monoclinic PtSSe (Cm) by vdW-DF-cx -> density of states within about 0.4 eV of the Fermi energy 0.179 states/eV per atom
hexagonal HfCo6Ge6 (P6/mmm), biaxial ε_∥ = -2.4%, (0001) plane by GGA-PBEsol -> density of states within about 0.4 eV of the Fermi energy 0.678 states/eV per atom, half-trace of the in-plane stress tensor (compression negative) -10.27 GPa
Ru5NiGe3Si3 (Imm2) by WC -> density of states within about 0.4 eV of the Fermi energy 0.430 states/eV per atom
La7Ir3 (P63mc) by optB86b-vdW -> density of states within about 0.4 eV of the Fermi energy 1.109 states/eV per atom
cubic MnFeTi4O8 (F-43m), (001) in-plane biaxial strain of +2%, no out-of-plane cell relaxation by GGA-PBEsol -> density of states within about 0.4 eV of the Fermi energy 0.639 states/eV per atom, spin polarization P close to the Fermi level -49.82 %, maximum local spin moment 4.213 μB, half-trace of the in-plane stress tensor (compression negative) 7.270 GPa
trigonal TaSn4S10 (P-3m1), [1-100] axis strained uniaxially by -0.8% by DFT-LDA -> density of states within about 0.4 eV of the Fermi energy 0.169 states/eV per atom
rhombohedral CsGa7 (R-3m), [0001] axis strained uniaxially by +2% by GGA-PBEsol -> density of states within about 0.4 eV of the Fermi energy 0.214 states/eV per atom, E_strained − E_unstrained 1.910 meV per atom, uniaxial tensile stress (negative in compression) 1.524 GPa
NbS2, sheet by revPBE -> density of states within about 0.4 eV of the Fermi energy 0.516 states/eV per atom
orthorhombic Ba2Fe4P3Br3 (Amm2), under uniaxial strain of +3% in the [100] direction, other dimensions fixed by GGA-PBEsol -> density of states within about 0.4 eV of the Fermi energy 0.658 states/eV per atom, spin polarization P close to the Fermi level -32.72 %, maximum local spin moment 2.506 μB, uniaxial tensile stress (negative in compression) 2.453 GPa
monoclinic Cs2K2NCl (Pm) by PBE+D3(BJ) -> density of states within about 0.4 eV of the Fermi energy 0.506 states/eV per atom
monoclinic ordered W0.5Mo1.5N (Cm), biaxial ε_∥ = -3%, (001) plane by PW91 -> density of states within about 0.4 eV of the Fermi energy 0.554 states/eV per atom
trigonal Al8P2N3Sb3 (P3m1) by GGA-PBE -> density of states within about 0.4 eV of the Fermi energy 0.271 states/eV per atom
Ge5S4Se6 (P-3m1) by r²SCAN -> density of states within about 0.4 eV of the Fermi energy 0.167 states/eV per atom
trigonal In2Al4N3Sb3 (P3m1), pressurized to 6 GPa by rVV10 -> density of states within about 0.4 eV of the Fermi energy 0.279 states/eV per atom
monoclinic RuCo3PtSi10 (Cm), pressurized to 12 GPa by r2SCAN+rVV10 -> density of states within about 0.4 eV of the Fermi energy 0.215 states/eV per atom
monoclinic Hf4Zr2C3N3 (Cm), biaxial ε_∥ = -2.4%, (010) plane by RPBE -> density of states within about 0.4 eV of the Fermi energy 0.224 states/eV per atom